wurtzite aluminum nitride (space group No. 186), native nitrogen interstitial, charge -2, spin 1/2, about Cs symmetry, nucleus: Al with 5 N at 1.90 to 1.99 Å, 1.9 Å from the atom with the most spin, mean of 2 alike by PBEsol on HSE06 geometries (remark: this charge is never the stable one; the isotropic part lacks core polarization) => a_iso(²⁷Al) -23.7 MHz, ²⁷Al anisotropic hyperfine constant b (A∥ = a + 2b) 1.88 MHz
θ-alumina, aluminum–oxygen divacancy, charge +2, spin 3/2, on the Al site with 4 O at a mean 1.77 Å and the O site with 3 Al at a mean 1.83 Å, about Cs symmetry, nucleus: Al with 6 O at 1.85 to 1.93 Å, part of the defect, 3.52 Å from the atom with the most spin by PBEsol on HSE06 geometries (remark: the ground state is unsure; the isotropic part lacks core polarization) => a_iso(²⁷Al) -13.8 MHz, ²⁷Al anisotropic hyperfine constant b (A∥ = a + 2b) 0.21 MHz